DFT results

r2SCAN+D3(BJ) run on tetragonal ScPd₁₄Ag [P4/mmm], neutral missing Pd atom (VPd) (site 2 of 5), 32-atom supercell finished: near-Fermi-level density of states (DOS, window half-width ≈ 0.4 eV) = 1.079 states/eV per atom
r2SCAN+D3(BJ) run on rhombohedral Ag₅Cu₂ [R3̄m], substitutional Pd impurity at the Ag site (PdAg) (site 1 of 3), 1-in-20 replacement finished: near-Fermi-level density of states (DOS, window half-width ≈ 0.4 eV) = 0.254 states/eV per atom